Computed values

Within r2SCAN+rVV10, a (0001)-oriented surface of Mg$_2$Ni$_2$Sn [P-3m1, #164] (no spin) is found to have a work function φ of 3.32 eV. Within PBEsol, a (010)-oriented surface of Li$_6$Au [Cmcm, #63] is found to have a surface energy σ of 0.58 J/m². Within r2SCAN, ordered Mg$_{0.5}$Hg$_{0.5}$Te [R3m, #160] is found to have a c-axis lattice thermal conductivity at 300 K from the Boltzmann transport equation with r2SCAN of 1.32 W/mK. Within PBEsol, GaAs (carriers: electrons, per-atom: 0.1) is found to have a critical temperature for superconductivity at an electron doping concentration of 0.1 per atom of 2.4 K, an anisotropic T$_c$ at a doping of 0.1 electrons per atom of 2.5 K, a λ$_{ep}$ (electron-doped, 0.1 e⁻/atom) of 0.62 and a logarithmic average phonon frequency ω$_{log}$ at a doping of 0.1 electrons per atom of 9.4 meV.